DFT results

[harmonic transition-state theory on rev-vdW-DF2] reaction Al(Me-amd)(CH3)* → Al(Me-amd)* + CH3* on Ru(10-11), Me-amd: N,N'-dimethylacetamidinate (remark: this method missed its lab check on barriers): log10 of the forward rate constant in s⁻¹ (200 °C) = 6.1, log10 of the forward rate constant in s⁻¹ (300 °C) = 6.9, log10 of the forward rate constant in s⁻¹ (400 °C) = 7.5, log10 of the backward rate constant in s⁻¹ (300 °C, per site at unit coverages) = 4.9
[harmonic transition-state theory on optB88-vdW//rev-vdW-DF2] surface reaction CH₂NH_ads → CH₂_ads + NH_ads at the Al/Sc-terminated (111) surface of Al₃Sc (remark: the same calculation in rev-vdW-DF2 missed its lab check on barriers): log10 of the forward rate constant in s⁻¹ (200 °C) = 3.7, log10 of the forward rate constant in s⁻¹ (300 °C) = 5.5, log10 of the forward rate constant in s⁻¹ (400 °C) = 6.7, log10 of the backward rate constant in s⁻¹ (300 °C, per site at unit coverages) = -5.5, log10 of the reaction probability per collision from the gas (300 °C) = 0.0
[harmonic transition-state theory on r²SCAN+rVV10//rev-vdW-DF2] NH₃* + O* → NH₂* + OH* over Mo(110) at an O precoverage of 10.7 per nm², in-plane cell area 1.12 nm² (remark: the same calculation in rev-vdW-DF2 missed its lab check on clean surfaces' barriers; the layer has a lower arrangement that the search missed; the layer rearranges into a higher form than its reference, and a lower one may exist): log10 of the forward rate constant in s⁻¹ (200 °C, per site at unit coverages) = 0.8, log10 of the forward rate constant in s⁻¹ (300 °C, per site at unit coverages) = 2.9, log10 of the forward rate constant in s⁻¹ (400 °C, per site at unit coverages) = 4.3, log10 of the backward rate constant in s⁻¹ (300 °C, per site at unit coverages) = 4.5
[harmonic transition-state theory on RPBE//rev-vdW-DF2] elementary step C₂H₄* + * → CH₂CH* + H* on Mo₅Si₃(110) with Si termination: log10 of the forward rate constant in s⁻¹ (200 °C) = 3.6, log10 of the forward rate constant in s⁻¹ (300 °C) = 5.1, log10 of the forward rate constant in s⁻¹ (400 °C) = 6.2, log10 of the backward rate constant in s⁻¹ (300 °C, per site at unit coverages) = 8.1, log10 of the reaction probability per collision from the gas (300 °C) = -4.1
[harmonic transition-state theory on r²SCAN+rVV10//rev-vdW-DF2] H loss from cyclo[C(CHCH₃)CHCHCHCH]* to the surface, giving cyclo[C(CHCH₂)CHCHCHCH]* + H*, on Rh(111) (remark: the same calculation in rev-vdW-DF2 missed its lab check on barriers; the slab's lower magnetic state isn't used): log10 of the forward rate constant in s⁻¹ (200 °C) = 7.7, log10 of the forward rate constant in s⁻¹ (300 °C) = 8.6, log10 of the forward rate constant in s⁻¹ (400 °C) = 9.2, log10 of the backward rate constant in s⁻¹ (300 °C, per site at unit coverages) = 5.9, log10 of the reaction probability per collision from the gas (300 °C) = 0.0
[harmonic transition-state theory on optB88-vdW//rev-vdW-DF2] the reaction Zr(cyclo[CCHCHCHCH])* → Zr* + cyclo[CCHCHCHCH]* on Si-terminated ZrSi2(021) (axes c < a < b) (remark: the same calculation in rev-vdW-DF2 missed its lab check on barriers): log10 of the forward rate constant in s⁻¹ (200 °C) = -10.5, log10 of the forward rate constant in s⁻¹ (300 °C) = -6.3, log10 of the forward rate constant in s⁻¹ (400 °C) = -3.3, log10 of the backward rate constant in s⁻¹ (300 °C, per site at unit coverages) = 2.7
[harmonic transition-state theory on r²SCAN+rVV10//rev-vdW-DF2] reaction TaCp(CO)3* → Ta(CO)3* + (Cp)* on Si-terminated TaSi2(10-12) (remark: the same calculation in rev-vdW-DF2 missed its lab check on barriers; the surface itself rearranges; the barrier may be far too high, as the path may not begin at the reactant's lowest pose; no saddle was found on the path): log10 of the forward rate constant in s⁻¹ (200 °C) = -3.9, log10 of the forward rate constant in s⁻¹ (300 °C) = -0.6, log10 of the forward rate constant in s⁻¹ (400 °C) = 1.7, log10 of the backward rate constant in s⁻¹ (300 °C, per site at unit coverages) = 1.7
[harmonic transition-state theory on optB88-vdW//rev-vdW-DF2] fragmentation of adsorbed CCHCHCHC into CHCHC and CHC adspecies on Si-terminated Mo₃Si(110) (remark: the same calculation in rev-vdW-DF2 missed its lab check on barriers): log10 of the forward rate constant in s⁻¹ (200 °C) = -0.5, log10 of the forward rate constant in s⁻¹ (300 °C) = 1.8, log10 of the forward rate constant in s⁻¹ (400 °C) = 3.4, log10 of the backward rate constant in s⁻¹ (300 °C, per site at unit coverages) = 2.1
[harmonic transition-state theory on r²SCAN+rVV10//rev-vdW-DF2] elementary step HCHO* + * → CH₂* + O* on Al₃Ta(110) with Al termination (remark: the same calculation in rev-vdW-DF2 missed its lab check on barriers): log10 of the forward rate constant in s⁻¹ (200 °C) = 10.5, log10 of the forward rate constant in s⁻¹ (300 °C) = 11.0, log10 of the forward rate constant in s⁻¹ (400 °C) = 11.4, log10 of the backward rate constant in s⁻¹ (300 °C, per site at unit coverages) = -2.7, log10 of the reaction probability per collision from the gas (300 °C) = 0.0
[harmonic transition-state theory on rev-vdW-DF2] C–H bond cleavage in EtCpH* to give (EtCp)* and H* over Ni(111), EtCpH: 1-ethylcyclopentadiene (remark: this method missed its lab check on barriers): log10 of the forward rate constant in s⁻¹ (200 °C) = 11.4, log10 of the forward rate constant in s⁻¹ (300 °C) = 11.8, log10 of the forward rate constant in s⁻¹ (400 °C) = 12.0, log10 of the backward rate constant in s⁻¹ (300 °C, per site at unit coverages) = 5.2, log10 of the reaction probability per collision from the gas (300 °C) = 0.0
[harmonic transition-state theory on rev-vdW-DF2] elementary step CHCHCHCHCCHC* + O* → CCHCHCHCCHC* + OH* on Ir(111) (remark: this method missed its lab check on barriers): log10 of the forward rate constant in s⁻¹ (200 °C, per site at unit coverages) = -2.1, log10 of the forward rate constant in s⁻¹ (300 °C, per site at unit coverages) = 0.7, log10 of the forward rate constant in s⁻¹ (400 °C, per site at unit coverages) = 2.6, log10 of the backward rate constant in s⁻¹ (300 °C, per site at unit coverages) = 1.5
[harmonic transition-state theory on rev-vdW-DF2] reaction Ti(N(CH3)2)* → Ti(CH3NCH2)* + H* on Si-terminated C49-TiSi2(021) (axes a < c < b) (remark: this method missed its lab check on barriers; the barrier may be too low, as DFT didn't follow the whole path): log10 of the forward rate constant in s⁻¹ (200 °C) = 3.2, log10 of the forward rate constant in s⁻¹ (300 °C) = 4.8, log10 of the forward rate constant in s⁻¹ (400 °C) = 5.9, log10 of the backward rate constant in s⁻¹ (300 °C, per site at unit coverages) = 6.4